Simulation summary

| formula | space group | system | method | elastic Debye temperature [K] |
|---|---|---|---|---|
| BiFe$_2$LaO$_6$ | Pmn2$_1$ | - | MACE-MPA-0 (machine-learned potential) | 419.8 |
| CdHg$_3$S$_8$Zn$_4$ | P3m1 | - | r2SCAN meta-GGA | 233.8 |
| As$_3$GaIn$_3$Sb | Amm2 | keeping the In$_3$GaP$_3$Sb lattice | HSE06 hybrid DFT | 255.1 |
| niggliite (PtSn) | - | - | DFT-LDA | 237.0 |
| Al$_2$CoIn | Cmcm | - | DFT (PBEsol) | 346.0 |
| InMg$_3$Pb$_2$Pd$_2$Ru | Amm2 | - | DFT (PBEsol) | 224.2 |
| LiAgAl2Se4 | I-4 | - | r2SCAN meta-GGA | 248.1 |
| AuIr$_3$ | R$\bar{3}$m | - | PET-OMat-S (machine-learned potential) | 290.4 |